Computed values

With DFT (r2SCAN), we obtain for Ti3Ir2Pd in P4/mmm a unscreened plasma energy of free electrons of 4.20 eV, a least unscreened plasma energy over polarisations of 3.05 eV, a lowest plasmon of 11.62 eV, a sunlight absorbed by an opaque piece of 42 %, a daylight through a 10 nm film of 19 % and a width of hyperbolic range of 0.00 eV.
With DFT (r2SCAN), we obtain for hexagonal lanthanum tin chloride La5Sn3Cl in P63/mcm a unscreened plasma energy of free electrons of 1.46 eV, a least unscreened plasma energy over polarisations of 1.07 eV, a lowest plasmon of 8.02 eV, a sunlight absorbed by an opaque piece of 55 %, a daylight through a 10 nm film of 29 % and a width of hyperbolic range of 0.00 eV.
Calculations on ZrCoRuSn in F-43m with DFT (r2SCAN) yield a unscreened plasma energy of free electrons of 2.99 eV, a sunlight absorbed by an opaque piece of 53 %, a daylight through a 10 nm film of 22 % and a mean interband ε2 from 800 to 2500 nm of 17.
With DFT (r2SCAN), we obtain for hexagonal Sc-Ga-Bi compound Sc6GaBi2 in P-62m a unscreened plasma energy of free electrons of 1.54 eV, a least unscreened plasma energy over polarisations of 1.21 eV, a lowest plasmon of 14.02 eV, a sunlight absorbed by an opaque piece of 54 %, a daylight through a 10 nm film of 34 % and a width of hyperbolic range of 0.00 eV.